First-principles data

Calculations on LuPtGa in Pnma (r2SCAN structure, axes b < a < c) with r²SCAN + SOC + Boltzmann transport with a constant mean free path (remark: not checked against measurements) yield an orbital MR (B ⊥ I, Bλ = 100 T nm, three-axis average) of 2.3 %, an orbital MR (B ⊥ I, Bλ = 1000 T nm, three-axis average) of 54 %, an ordinary (orbital) longitudinal magnetoresistance averaged over three axes at a field–mean-free-path product of 100 T nm of 0.74 % and an ordinary (orbital) longitudinal magnetoresistance averaged over three axes at a field–mean-free-path product of 1000 T nm of 13 %.

With PBEsol + Boltzmann transport with a constant mean free path, we obtain for LiRuSn4 in I4/mcm (r2SCAN structure) (remark: not checked against measurements) an orbital MR (B ⊥ I, Bλ = 100 T nm, three-axis average) of 2.5 %, an orbital MR (B ⊥ I, Bλ = 1000 T nm, three-axis average) of 62 %, an ordinary (orbital) longitudinal magnetoresistance averaged over three axes at a field–mean-free-path product of 100 T nm of 1.0 % and an ordinary (orbital) longitudinal magnetoresistance averaged over three axes at a field–mean-free-path product of 1000 T nm of 22 %.

Calculations on Ti2Rh6B in Fm-3m (r²SCAN geometry) with PBEsol + Boltzmann transport with a constant mean free path (remark: not checked against measurements) yield an orbital MR (B ⊥ I, Bλ = 100 T nm, three-axis average) of 0.80 %, an orbital MR (B ⊥ I, Bλ = 1000 T nm, three-axis average) of 34 %, an ordinary (orbital) longitudinal magnetoresistance averaged over three axes at a field–mean-free-path product of 100 T nm of 0.24 % and an ordinary (orbital) longitudinal magnetoresistance averaged over three axes at a field–mean-free-path product of 1000 T nm of 5.7 %.

With r²SCAN + Boltzmann transport with a constant mean free path, we obtain for LaRu2Ge2 in I4/mmm (r²SCAN geometry) (remark: not checked against measurements) an orbital MR (B ⊥ I, Bλ = 100 T nm, three-axis average) of 0.52 %, an orbital MR (B ⊥ I, Bλ = 1000 T nm, three-axis average) of 19 %, an ordinary (orbital) longitudinal magnetoresistance averaged over three axes at a field–mean-free-path product of 100 T nm of 0.15 % and an ordinary (orbital) longitudinal magnetoresistance averaged over three axes at a field–mean-free-path product of 1000 T nm of 2.9 %.